DFT results

- ordered Ba0.5Sr0.5ZrO3 [Pmm2]: PBEsol V/N 14.4 Å3/atom
- O3-NaCoO2 [R-3m], at 5 GPa: revPBE V/N 9.6 Å3/atom